First-principles data

With DFT-r2SCAN, we obtain for K2TiPoO6 (Fm-3m) a mean electron mass of 0.34 electron masses.
With DFT (LDA), we obtain for Ne (Fm$\bar{3}$m, no. 225) a mean electron mass of 0.72 electron masses. In the lab, Ne (solid, Fm-3m) shows an electron mass of 0.5 m_e (from Wannier series of Xe impurity, impurity exciton spectra).
With DFT (LDA), we obtain for ordered Zr$_{0.5}$Ti$_{0.5}$PdSi (R3m, no. 160) a mean electron mass of 0.88 electron masses.
With DFT-r2SCAN, we obtain for SbGaO$_{3}$ (Pnma, no. 62) a mean electron mass of 1.03 electron masses.
With DFT-PBEsol, we obtain for ordered Cs$_{0.5}$Rb$_{0.5}$NaCdO$_{2}$ (C2, no. 5) (+2.4% biaxial strain in the (001) plane) a mean electron mass of 0.30 electron masses.
With DFT-PBEsol, we obtain for ordered PbBeS$_{1.5}$Se$_{0.5}$ (R3m, no. 160) a mean electron mass of 0.52 electron masses.
With DFT-r2SCAN, we obtain for ordered Al$_{2}$Sn$_{0.5}$Si$_{0.5}$Te (I$\bar{4}$, no. 82) (on the lattice of Al4SnSiSe2) a mean electron mass of 0.30 electron masses.
Calculations on a freestanding sheet of ordered SnSe$_{0.75}$Te$_{0.25}$ with DFT-HSE06 (remark: doubtful) yield a mean electron mass of 0.16 electron masses.
With AM05, we obtain for Ca3SrNb2O9 (P-3m1) a mean electron mass of 0.81 electron masses.
With DFT-PBEsol, we obtain for ZnTa$_{2}$O$_{6}$ (C2, no. 5) (+2.4% biaxial strain in the (001) plane, other dimensions held) a mean electron mass of 1.12 electron masses.
Calculations on C$_{6}$H$_{6}$N$_{2}$O$_{2}$Te (P$\bar{1}$, no. 2) (at 2 GPa) with r2SCAN+D4+SOC (remark: doubtful) yield a mean electron mass of 2.44 electron masses.
Calculations on CO2-III (Cmce) (at 2 GPa) with PBEsol+D3 yield a mean electron mass of 1.36 electron masses.
Calculations on Pb$_{3}$O$_{4}$ (Pbam, no. 55) (+1% uniaxial strain along [100], other dimensions held) with DFT-PBEsol yield a mean electron mass of 0.55 electron masses.
Calculations on InSc$_{2}$Al$_{4}$N$_{7}$ (R3m, no. 160) with DFT-PBEsol yield a mean electron mass of 0.37 electron masses.
Calculations on SnH$_{3}$Cl (Cmc2$_{1}$, no. 36) with rev-vdW-DF2 yield a mean electron mass of 0.50 electron masses.
Calculations on YInSe$_{3}$ (R3m, no. 160) with r2SCAN+D3(BJ) yield a mean electron mass of 0.19 electron masses.
With DFT-r2SCAN, we obtain for C$_{14}$H$_{18}$Br$_{2}$At$_{2}$N$_{2}$ (P$\bar{1}$, no. 2) (at 4.5 GPa) (remark: doubtful) a mean electron mass of 3.61 electron masses.
Calculations on SrGeH$_{6}$ (Fm$\bar{3}$m, no. 225) with DFT-PBEsol yield a mean electron mass of 0.37 electron masses.
With DFT-PBEsol, we obtain for Na$_{2}$CdBr$_{4}$ (Cmmm, no. 65) (-2.25% uniaxial strain along [001], other dimensions held) a mean electron mass of 0.35 electron masses.
With DFT-r2SCAN, we obtain for CN (Pnnm, no. 58) (at 8 GPa) (remark: doubtful: the k-points may have missed a band edge, or a crossing of bands) a mean electron mass of 0.93 electron masses.
With DFT (LDA), we obtain for CH$_{3}$F$_{2}$NOS (P$\bar{1}$, no. 2) (at 1 GPa) a mean electron mass of 1.79 electron masses.
Calculations on C$_{6}$H$_{4}$S$_{4}$ (P2$_{1}$/c, no. 14) with rVV10 (remark: doubtful) yield a mean electron mass of 1.49 electron masses.
Calculations on C$_{2}$F$_{3}$N (Cmc2$_{1}$, no. 36) (at 3 GPa) with r2SCAN+D3(BJ) yield a mean electron mass of 2.08 electron masses.
With DFT (LDA), we obtain for InSiO$_{3}$ (P$\bar{3}$1m, no. 162) (-3% uniaxial strain along [1-100]) a mean electron mass of 0.32 electron masses.